According to DFT-r2SCAN, a Ti_Al substitutional defect at the Σ7 (321)[-111] symmetric tilt GB in RuAl (CsCl type) (one solute atom per 1.00 nm²) (remark: not checked against measurements) has a min E<sub>seg</sub> vs. substitutional solute in bulk RuAl (E<sub>seg</sub> < 0: segregation favored) of 0.03 eV.
According to DFT-PBEsol, nickel substituted for ruthenium at the coincidence interface of RuAl(110) and oxygen-terminated alpha-quartz SiO<sub>2</sub>(0001) (one solute atom per 1.26 nm², matched at 10:6 surface cells, rotated by 0°, SiO2 strained by 1.1% and -1%) (remark: not checked against measurements; an idealized interface, with no sites tried inside the SiO2; the partner has distorted; the interface was relaxed in a higher electronic state) has a min E<sub>seg</sub> vs. substitutional solute in bulk RuAl (E<sub>seg</sub> < 0: segregation favored) of -0.72 eV.
At the DFT-r2SCAN level, Cu_Al at the RuAl(110)//Ti(0001) CSL interface (substituting for Al 1.3 Å from the interface plane, one solute atom per 1.26 nm², matched at 10:18 surface cells, rotated by 5.3°, Ti strained by -2.2% and -4.2%) (remark: not checked against measurements; an idealized interface, with no sites tried inside the Ti; a lower structure may exist; a lower, rearranged form isn't counted) shows a ΔE<sub>seg</sub> from a substitutional site in bulk RuAl (negative = attractive) of -0.54 eV.